DFT results

We ran r2SCAN+rVV10 on a sheet of MoReSe4 in C2/m (2 layers) and found that its workfunction is 4.39 eV.
When a (10-10) slab of hexagonal HfN in No. 194 (10.8 Å thick layer) is calculated with vdW-DF-C09, the workfunction is 3.25 eV. In experiments on HfN (Fm-3m), the work function is 3.7 eV.
We ran PBEsol on a (010) slab of monoclinic Nb2AsP in No. 7 (19.1 Å thick layer) and found that its workfunction is 4.08 eV.
We ran vdW-DF-cx on a two-dimensional crystal of monoclinic Ta2PdSe6 in No. 12 (2-layer) and found that its workfunction is 5.26 eV.